crystal & symmetry & case & method & remark & result \\
\hline
Zn$_4$SeS$_3$ & P$\bar{4}$3m, no. 215 & palladium incorporated on the zinc sublattice (Pd$_{\mathrm{Zn}}$), atomically ordered alloy & HSE & - & emission width at 300 K (electron capture at charge 0) 0.31 eV \\
YAG (Y$_3$Al$_5$O$_{12}$) & Ia$\bar{3}$d, no. 230 & rhenium incorporated on the aluminum sublattice (Re$_{\mathrm{Al}}$), 16a site, CN = 6 (O), d$_{avg}$ = 1.92 Å & HSE & - & emission width at 300 K (electron capture at charge +2) 0.74 eV \\
HfO$_2$ & Pca2$_1$, no. 29 & iron in an interstitial position (Fe$_{\mathrm{i}}$) & HSE & a lower state may be missing; this method missed its lab check on levels & emission width at 300 K (hole capture at charge +1) 0.64 eV \\
MgZnSe$_2$ & P$\bar{4}$m2, no. 115 & phosphorus incorporated on the selenium sublattice (P$_{\mathrm{Se}}$), atomically ordered alloy & HSE & not checked against measurements & emission width at 300 K (electron capture at charge 0) 0.41 eV \\
Ga$_3$AlP$_4$ & P$\bar{4}$3m, no. 215 & antimony incorporated on the gallium sublattice (Sb$_{\mathrm{Ga}}$), atomically ordered alloy & HSE & - & emission width at 300 K (electron capture at charge +2) 0.29 eV \\
BN & F$\bar{4}$3m, no. 216 & argon in an interstitial position (Ar$_{\mathrm{i}}$) & HSE & the carriers may be the host's own; a lower state may be missing; not converged with the cell's size; this method missed its lab check on levels & emission width at 300 K (hole capture at charge 0) 0.75 eV \\
zinc blende CdTe & F$\bar{4}$3m, no. 216 & tungsten incorporated on the cadmium sublattice (W$_{\mathrm{Cd}}$) & HSE & - & emission width at 300 K (electron capture at charge +2) 0.29 eV \\
Al$_8$SbAs$_7$ & F$\bar{4}$3m, no. 216 & gold incorporated on the aluminum sublattice (Au$_{\mathrm{Al}}$), ordered alloy, 16e Wyckoff site, mixed As3Sb1 coordination shell, average bond length 2.49 Å & HSE & - & emission width at 300 K (electron capture at charge 0) 0.21 eV \\
tetragonal PbTiO3 & P4mm & Er on Pb's site & HSE & this method missed its lab check on levels & emission width at 300 K (hole capture at charge 0) 0.64 eV \\
zinc-blende ZnS & F-43m & Ge on Zn's site & DD-RSH-CAM & a charge may not be stable & emission width at 300 K (hole capture at charge +1) 0.52 eV \\
GaAl$_3$P$_4$ & P$\bar{4}$3m, no. 215 & carbon in an interstitial position (C$_{\mathrm{i}}$), atomically ordered alloy & HSE & a lower state may be missing; this method missed its lab check on levels & emission width at 300 K (electron capture at charge +1) 0.39 eV \\
HfZrO4 & P-1 & interstitial Cr, an ordered alloy & HSE & a lower state may be missing; this method missed its lab check on levels & emission width at 300 K (electron capture at charge +3) 0.78 eV \\